Simulation summary

Pd6CuAl2 [No. 69]
functional: GGA-PBEsol
E_f: -0.61 eV per atom

SrMnZnP [P4/nmm]
functional: PET-OMat-S (machine-learned potential)
E_f: -0.56 eV per atom

TaNbC2 [P-3m1], at 12 GPa
functional: rSCAN
calculated electronic band gap: 0.00 eV

Ta2MoSi2C5 [P3m1], P3m1 order with 36% unlike pairs
functional: GGA-PBEsol
calculated electronic band gap: 0.00 eV

C8H10 [P21/c], at 1 GPa
functional: r2SCAN+D3(BJ)
remark: doubtful
direction-averaged hole mass m_h (harmonic mean): 4.356 m_0

andalusite (Al2SiO5), +3.6% shear deformation between [100] and [001]
functional: optPBE-vdW
calculated electronic band gap: 4.97 eV
expt.: unstrained Al2SiO5 (andalusite, Pnnm): band gap = 9.2 eV (300 K, normal-incidence specular reflectance)

Li3AgI4 [No. 42]
functional: r²SCAN
cell volume per atom: 33.5 Å^3/atom

VW3S7Te [P3m1]
functional: r²SCAN
electronic density of states near the Fermi level (within about 0.4 eV): 0.126 states/eV per atom
spin polarization P close to the Fermi level: -38.81 %
highest spin moment of any atom: 0.999 Bohr magnetons